Calculated properties

When magnesium at a Σ3 (110) twist grain boundary in body-centered cubic molybdenum (1.19 solutes per nm² of boundary) is calculated with RPBE (remark: the same calculation in r2SCAN missed its lab check; the solute's site lies off the boundary plane), the minimum segregation energy over all sites, relative to the most stable bulk Mo site (negative if bound) is 0.05 eV.